Computed values

rutile TiO2 with 1 Al for Ti and 1 F for O in 8 formula units, lowest arrangement found, (001) film at 0% biaxial strain, space group Cm, the ideal rutile cell's axes a ≤ b, single domain at 0 K and fixed strain | DFT-PBEsol (remark: the same calculation in r2SCAN+rVV10 missed its lab check; the cell is polar, so this may be a frozen ferroelectric's response; undoped rutile TiO2 comes out much too soft) | relative permittivity normal to the film between −1 and +1 MV/cm 144 | P_ind normal to the film (E = 1 MV/cm, stiffer sense) 11.82 μC/cm² | volumetric energy storage density (ESD) at 1 MV/cm across the film thickness in the stiffer bias polarity 5.36 J/cm³
antiparallel-stacked SnS₂ bilayer in the AbC AcB configuration, biaxial strain of -4%, stacking sequence read from the bottom up, capital letters denote anions | HSE06 on r²SCAN+rVV10 geometries (remark: not checked against measurements) | E_VBM − E_vac(top) at 0.22 of the way from Γ to M -6.994 eV | share of the VBM partial charge density in layer 1 from the bottom 50 % | share of the VBM partial charge density in layer 2 from the bottom 50 % | E_CBM(M) − E_vac (top side) -4.801 eV | proportion of the conduction-band-edge state localised in layer 1 from the bottom 44 % | proportion of the conduction-band-edge state localised in layer 2 from the bottom 56 %
electron-attachment-induced cleavage of vapor-phase IrHCl₂ into neutral IrCl₂ and the atomic hydrogen anion | CCSD(T)//ωB97X-D3(BJ) (remark: not checked against measurements) | reaction threshold energy from thermochemistry at 0 K 2.02 eV
gas-phase reaction CuEt → CuH + C2H4 | CCSD(T)//PBE0-D3(BJ) (remark: not checked against measurements) | H_TS − H_reactants at 298 K, single step 162.7 kJ mol⁻¹
single tantalum adatom on a bare RuO₂(110) surface, including reactive configurations with the surface | DFT-PBEsol (remark: the same calculation in r2SCAN+rVV10 missed its lab check; it reacts with the surface, and a lower structure may well be missing; the slab's magnetism may be an artefact) | adatom binding energy E_b, free-atom reference (positive = bound) 11.95 eV
the reaction H2* → 2 H* on Ru(0001) precovered with 2.9 tmm per nm², 1.02 nm² cell, tmm: trimethylenemethane | harmonic transition-state theory on rev-vdW-DF2 (remark: this method missed its lab check on clean surfaces' barriers) | log10 of the reverse rate constant in s⁻¹ at 300 °C, per site at unit coverages 8.0 | decadic logarithm of the reactive sticking coefficient at 300 °C in the absence of blocking by the layer -0.2
gas-phase reaction PtO → Pt + O | PBE0-D3(BJ) (remark: not checked against measurements; spin-orbit coupling is treated only roughly; a ground state's spin is unsure) | enthalpy of reaction at 298 K 347.3 kJ mol⁻¹ | reaction entropy at 298 K and 1 bar 112 J/(mol K)
non-crystalline In–Ga–Zn oxide with [In]:[Ga]:[Zn] = 10:1:1, In atom (bonded to 5 O; 2.26 Å from the defect) at an O vacancy (charge +2; the missing O was bonded to 3 In; nearest metals In at 1.7 Å, In at 2.3 Å, In at 2.4 Å, In at 3.1 Å and In at 3.3 Å) | HSE06 on r²SCAN geometries (remark: such values missed their lab check, which had only other elements; a learned potential made the glass; includes a lasting rearrangement of the glass) | ¹¹⁵In nuclear quadrupole coupling constant (C_Q) 250 MHz
Al(C₂H₅)(2,4-pentanedionate) on NiAl(110) with Al/Ni termination, acac: acetylacetonate | rev-vdW-DF2 | net QTAIM charge on the adsorbate 0.52 e | ΔWF on adsorption, 1.64 nm² per adsorbate -0.59 eV | highest adsorbate normal-mode frequency (harmonic approximation) 3117 cm-1
non-crystalline In–Ga–Zn oxide with [In]:[Ga]:[Zn] = 1:2:1, Zn atom (neighbours O at 1.91, 1.94, 2.06 and 2.10 Å; nearest metal Zn at 2.77 Å; 3.77 Å from the defect) at interstitial H (charge +1; as a hydroxyl; nearest metals Ga at 2.5 Å, Ga at 2.5 Å, In at 2.6 Å, Ga at 2.9 Å and Ga at 3.3 Å) | HSE06 ΔSCF on r²SCAN geometries (remark: not checked against measurements; a learned potential made the glass; without the cell's charged background, about 0.2 eV higher per unit of positive charge) | Zn 2p chemical shift in binding energy, referenced to the average of all Zn sites in the defect-free film 0.30 eV
reaction Ir(acac)3* → Ir(CH3C(O)CHC(CH2)O)(acac)2* + H* on Al/Ir-terminated IrAl(110), acac: acetylacetonate | rev-vdW-DF2 (remark: this method puts whole depositions too far uphill) | ΔE_rxn (species adsorbed separately) -1.72 eV
near-interfacial O_i defect in an a-Al₂O₃/a-InGaZnO₄ stack, 2.3 Å inside a-InGaZnO₄ from interface 1, coordinated by 2 O (q = +2) or by 2 Ga and 1 Zn (q = -2) | DFT-HSE06 (remark: one site in one model; this method missed its lab check) | isotropic part of the 17O hyperfine tensor at the atom with the largest spin, charge state +1 -54.7 MHz
amorphous InGaZnO₄ film surface with an areal OH density of 6.9/nm², reaction O-H* + Ru(tmm)(CO)3 → O-Ru(CO)3(tmm·H)* (Ru(tmm)(CO)3 = tricarbonyl(trimethylenemethane)ruthenium) at a full inhibitor layer of (dimethylamino)trimethylsilane (bound by SiMe3(NMe2) + H* → SiC3H9* + C2H7N; 3.4 per nm²), at a gas pressure of 10 Pa, in a 1.16 nm² simulation cell | transition-state theory on r²SCAN+rVV10 (remark: not checked against measurements; a surface atom is drawn up, over an unknown barrier; from a constrained structure, not a true saddle; one patch of a glass that a learned potential made; the final products' energy is unknown; the slab has a lower form; with estimated vibrations) | log10 of the net turnover frequency in s⁻¹ at 150 °C, neglecting competing reactions -36.2 | log10 of the net turnover frequency in s⁻¹ at 250 °C, neglecting competing reactions -29.4 | log10 of the net turnover frequency in s⁻¹ at 350 °C, neglecting competing reactions -24.8
zinc-blende SiGe [F-43m], interstitial Ca, an ordered alloy, in the lowest form on its migration path | DFT-PBEsol (remark: not checked against measurements) | V_rel (q = +2, E_F = VBM) 26.2 Å3 | charge-state +2 relaxation volume, Fermi level pinned to the conduction band edge 20.0 Å3
polar orthorhombic (Pca21) Hf0.5Zr0.5O2 with Sc on 6.25% of the cation sites and F on 3.12% of the anion sites, stress-free, one quasi-random Hf15Zr15Sc2O62F2 cell, single domain, axis 1 the long one and 3 along the polarization as counted from fluorite | r²SCAN+rVV10 (remark: not checked against measurements) | 33 component of the piezoelectric strain tensor d -2.1 pm/V | 31 component of the piezoelectric strain tensor d -2.4 pm/V | 32 component of the piezoelectric strain tensor d -2.4 pm/V | 15 component of the piezoelectric strain tensor d -2.8 pm/V | 24 component of the piezoelectric strain tensor d 6.8 pm/V | effective thin-film piezoelectric constant d33,f, clamped in plane, along c -3.60 pm/V
Co at the Σ27 (115)[1-10] symmetric tilt grain boundary in fcc Cu, substituting for Cu, 3.01 solute atoms per nm² | PBEsol + Landauer transport (remark: the same calculation in r2SCAN missed its lab check on pure metals' clean boundaries; may depend on the cell's size; the solute hardly binds there; the solute's site lies off the boundary plane; the functionals differ widely on the added resistance; what a magnetic solute adds depends strongly on the functional; may not be converged; the boundary changed form in its last relaxation) | ΔRA relative to the clean boundary 0.129 fΩ m² | RA 0.251 fΩ m² | average reflection probability R 22.1 % | G/A (Landauer) 0.8824 ×10¹⁵ S/m²
Mo(110) with adsorbed CH₂CCHCCH | rev-vdW-DF2 (remark: this method missed its lab check) | adsorption energy ΔE_ads (exothermic negative) -6.00 eV | ΔE_f [CH₄(g)/H₂(g) reference] 3.36 eV
dissociative ionization of gaseous CH₂FI into CHFI + H⁺ + 2 e⁻ by electron impact | PBE0-D3(BJ)//ωB97X-D3(BJ) | reaction threshold energy from thermochemistry at 0 K 17.67 eV
O vacancy with 2 neighboring O replaced by 2 N, near the a-Al₂O₃/a-InGa₃Zn₂O₈ interface, 0.7 Å into the a-Al₂O₃ from interface 1 | DFT-HSE06 (remark: one site in one model) | net spin moment of the cell at charge 0 0.00 μ_B
unsaturated bond on a C atom bonded to three Si atoms, close to the interface of Al₂O₃ on 4H-SiC(0001), 1.0 Å into the 4H-SiC from interface 2, the C face, (000-1), of 4H-SiC against Al2O3, total charge 0, reaction: C-H → bare C + H in a nearby bond | HSE06 + transition-state theory with a kT/h prefactor (remark: one path at one site in one model; the bonds that change differ from those named; this method missed its lab check) | log10 k_f (k_f in s⁻¹, ZPE-corrected) at 125 °C -24.0 | log10 k_f (k_f in s⁻¹, ZPE-corrected) at 400 °C -8.7
the reaction RuO4* → RuO3* + O* on Al-terminated RuAl(100) precovered with 6.5 CH3 per nm², 1.07 nm² cell | harmonic transition-state theory on RPBE//rev-vdW-DF2 (remark: the surface itself rearranges; the layer rearranges into a higher form than its reference, and a lower one may exist; the barrier may be too high, as the path starts above the reactants' lowest state; the saddle has no imaginary mode on a rigid slab; may be too fast, as any rise to the separated fragments isn't counted) | log10 k_fwd (s⁻¹) at 200 °C 3.0 | log10 k_fwd (s⁻¹) at 300 °C 4.8 | log10 k_fwd (s⁻¹) at 400 °C 6.0
the gas-phase ligand exchange NbF5 + Al(N(CH3)2)3 → Nb(N(CH3)2)F4 + Al(N(CH3)2)2F | ωB97X-D3(BJ) | d(Nb–N) of the new bond in the first product 1.90 Å | Nb–N Mayer bond order in the first product (new bond) 1.15 | charge on Nb in the first product from Hirshfeld population analysis 1.03 e | length of the new aluminum–fluorine bond in the second reaction product 1.66 Å | BO_Mayer(Al–F) of the new bond in product 2 1.05 | Al Hirshfeld charge (product 2) 0.64 e
niobium monophosphide [I4₁md], freestanding 0.78-nm-diameter nanowire oriented along the [110] direction, longitudinal transport at 300 K, one 14-atom Nb₇P₇ unit per period | DFT-r2SCAN (remark: not checked against measurements; magnetic here, unlike the bulk, perhaps spuriously) | ballistic Landauer conductance 2.77 G₀ | area-specific ballistic conductance G_bal/A 0.451 ×10¹⁵ S/m² | area-normalized ballistic conductance relative to bulk 6.82 | conductivity ratio σ/σ_bulk assuming equal, constant relaxation times 5.39 | majority-spin ballistic conductance fraction G_maj/(G_maj + G_min) 28 %
InAs (F-43m) with Sn on 3.12% of the In sites (5.6×10²⁰ cm⁻³), periodic array of neutral dopants, at the undoped r2SCAN+rVV10 lattice, no spin-orbit coupling | TASK on r²SCAN geometries (remark: not checked against measurements) | doping-induced valence band edge shift (aligned at the host cores) -0.039 eV | Bloch spectral weight of the VB edge 100 % | projection of the VBM state onto Sn 0.5 % | CBM energy of the doped crystal relative to the pristine CBM, after alignment at the host cores -0.120 eV | unfolded spectral weight of the conduction band minimum 96 % | projection of the CBM state onto Sn 3.6 %